Calculated properties

With transition-state theory on rev-vdW-DF2//r2SCAN+rVV10, we obtain for (1,3-cyclohexadiene)(p-cymene)ruthenium adsorbed on a full inhibitor layer of bis(dimethylamino)dimethylsilane (bound by SiMe2(NMe2)2 → SiC4H12N* + C2H6N*; 1.1 per nm²) on bare TiN(100) surface (1.78 nm² cell, gas at 10 Pa) (remark: not checked against measurements; with estimated vibrations) a log10 θ_mol,eq (fractional, non-reactive) at 250 °C of -9.2.
Calculations on tetrakis(dimethylamido)hafnium adsorbed on a full inhibitor layer of (dimethylamino)dimethyl(3,3,3-trifluoropropyl)silane (bound by SiMe2(C2H4CF3)(NMe2) + H* → SiC5H10F3* + C2H7N; 1.7 per nm²), less one molecule per cell, on amorphous HfO₂ with 6.7 OH/nm² (1.19 nm² cell, gas at 10 Pa) with transition-state theory on optB88-vdW//r2SCAN+rVV10 (remark: not checked against measurements; one patch of a glass that a learned potential made; with estimated vibrations) yield a log10 θ_mol,eq (fractional, non-reactive) at 250 °C of -1.0.